| formula | case | functional | remark | Δz of O from the topmost clean-surface atoms (positive outward) [angstrom] | nearest-neighbor O–Si distance [angstrom] | shortest distance from this oxygen atom to another oxygen atom of the layer [angstrom] | O Bader charge [e] |
|---|---|---|---|---|---|---|---|
| subsurface interstitial O under the Si-terminated PtSi(011) surface | axes b < a < c, the most weakly bound atom of an adsorbed layer of 5.1 O atoms/nm² (4 per cell), with the others left on the surface, most stable site 2.37 to 4.73 Å deep | rev-vdW-DF2 | the layer reconstructs the surface, and other reconstructions may be lower; a host atom moved far off its site | -4.57 | 1.77 | 6.37 | -1.61 |